DFT results

crystal & system & theory & remark & result \\
\hline
stack of two Ta$_2$Se$_3$ monolayers & - & r2SCAN+rVV10 & this method failed a lab check: work of separation & reversible work of separation per unit interface area 0.331 J m⁻² \\
Fe(110) on AlPO4(10−12) (berlinite structure) & - & r2SCAN+rVV10 & - & interfacial separation 1.84 Å \\
sulfur substituted for germanium or silicon at the interface of Si$_{0.75}$Ge$_{0.25}$ grown on Si(001) & 1.69 x 10^14 cm^-2 & HSE06 & the alloy is an ordered stand-in & interfacial segregation energy (Si bulk reference) -0.07 eV; interface segregation energy with respect to a bulk-like site in Si$_{0.75}$Ge$_{0.25}$ 0.01 eV; partition energy in Si$_{0.75}$Ge$_{0.25}$ relative to Si -0.08 eV \\
P-4m2 Ga2AsP(100) [zincblende (110)] on R-3m La2GeI2(0001) & - & r2SCAN+rVV10 & - & work of separation (WoS) 0.22 J m⁻²; shortest interatomic distance across the interface 3.66 Å; interfacial dipole 0.25 eV \\
bilayer with WSSe on top of platinum diselenide & - & r2SCAN+rVV10 with HSE06 band edges & this method failed a lab check: barrier for holes & band offset VBM(PtSe$_2$) − VBM(WSSe) -0.563 eV \\
tetragonal cobalt distannide (110) contact on tetragonal HgCdTe$_2$(001) [zincblende (100)] & - & r2SCAN+rVV10 with HSE06 band edges & this method failed a lab check: a barrier's change between two metals on one substrate & n-type barrier height -0.27 eV; p-type barrier height 0.70 eV \\
orthorhombic lead(II) oxide (100)/cubic barium sulfide (100) stack & - & r2SCAN+rVV10 with HSE06 band edges & - & band offset VBM(PbO) − VBM(BaS) -0.08 eV; band offset CBM(PbO) − CBM(BaS) -0.25 eV \\
I-42d CdSiAs2(101) on P42/mnm TiO2(110) & - & r2SCAN+rVV10 with HSE06 band edges & - & band offset VBM(CdSiAs$_2$) − VBM(TiO$_2$) 2.62 eV; band offset CBM(CdSiAs$_2$) − CBM(TiO$_2$) 0.70 eV \\
Er$_3$Si$_5$(0001)/Si(111) interface with Al substituted for Si & 1.3 x 10^14 cm^-2 & r²SCAN & an idealized interface; this method failed its lab check & energy of the substitutional solute deep inside the Si region, relative to the primary interface site 0.94 eV; energy at the substitutional site in the sixth Si atomic layer relative to the main interface site 0.76 eV; E$_{rel}$ (substitutional, Si atomic layer 3, main interface site = 0) 0.45 eV; energy change on moving the impurity from the main interface site to a substitutional site in the second atomic layer of Si 0.00 eV; ΔE vs. main interface site (Si site, atomic layer 1 of Si) 0.43 eV; solute energy relative to the main interface site (substituted for Si, second atomic layer on the Er$_3$Si$_5$ side) 0.11 eV \\
bilayer with hafnium nitride bromide on top of platinum diselenide & - & HSE06 with r2SCAN's spin-orbit shift & - & calculated band gap of PtSe$_2$ 1.741 eV; calculated band gap of HfNBr 2.972 eV \\
tetragonal Cu$_2$HgGeS$_4$(001)/orthorhombic strontium bismuth tantalate (100) & - & r2SCAN+rVV10 & - & work of separation (WoS) 0.56 J m⁻²; shortest interatomic distance across the interface 2.13 Å; interfacial dipole -0.04 eV \\
platinum disulfide monolayer supported on Cu$_3$Au(111) & - & r2SCAN+rVV10 & - & work of separation without relaxation 1.129 J m⁻²; interfacial spacing 2.237 Å; contact work function 4.971 eV; vacuum level with the sheet relative to that without it 0.152 eV \\